Computed values

LAK on r²SCAN geometries gives a Ga atom (bonded to 4 O; 3.25 Å from the defect) at an O vacancy (charge +2; the missing O was bonded to 2 In and 1 Zn; nearest metals Zn at 2.0 Å, In at 2.0 Å, In at 2.6 Å, Ga at 3.1 Å and Ga at 3.2 Å) in amorphous InGaZnO₄ quenched at 270 K/ps (remark: such values missed their lab check; a learned potential made the glass) a ⁷¹Ga quadrupolar coupling constant C_Q of 21.4 MHz.